Calculated properties

When ordered In$_{0.4}$Al$_{0.6}$P$_{0.4}$As$_{0.6}$ (space group Imm2) is calculated with DFT (r2SCAN), the average electron effective mass is 0.38 mₑ.
When a (10$\bar{1}$0)-oriented surface of As$_2$LaMgNi$_2$ (space group P$\bar{3}$m1) (10.7 Å slab) is calculated with DFT (r2SCAN), the E$_{surf}$ is 1.41 J/m².
We ran hybrid DFT (HSE06) on Cu substituting for Rh in Rh2Pd (space group I4/mmm) (1 in 18) and found that its density of states N(E) averaged over approximately E$_F$ ± 0.4 eV is 1.042 states/eV per atom.
When Cd8PS5Te2 (space group P-42m) (far pair) is calculated with DFT (r2SCAN), the E(pair) − E(isolated defects) is 0.086 eV.
We ran hybrid DFT (HSE06) on AuCa$_3$Pd$_2$ (space group Cmmm) and found that its density of states N(E) averaged over approximately E$_F$ ± 0.4 eV is 0.285 states/eV per atom.
We ran PBEsol+D3 on Mg2TeO5 (space group C2/c) (remark: doubtful: it includes the strain energy of another functional's geometry) and found that its ΔH$_f$ is -2.09 eV/atom.
We ran HSEsol on V2Pd (space group Fd-3m) (remark: doubtful: the average over energy may be far from the value at the Fermi level itself, and can even change the other way) and found that its density of states N(E) averaged over approximately E$_F$ ± 0.4 eV is 0.668 states/eV per atom.
When a V$_{\mathrm{F}}^{0}$ center in CuF$_6$Y (space group R$\bar{3}$) (32 atoms per supercell) is calculated with PBEsol+U, the calculated largest spacing between adjacent energy levels near the Fermi level is 2.704 eV and the calculated energy separation between the highest filled and lowest empty states is 0.622 eV.